Calculated properties

r2SCAN+rVV10 run on W at the Hf site near the interface of a-HfO₂ on ML WS₂, at a depth of 2.3 Å in amorphous HfO₂ from interface 1, 6-fold coordinated by O (remark: one site in one model; shallow levels aren't counted) finished: stable net charge for a Fermi energy anywhere between the band edges of the WS₂ monolayer = 2 e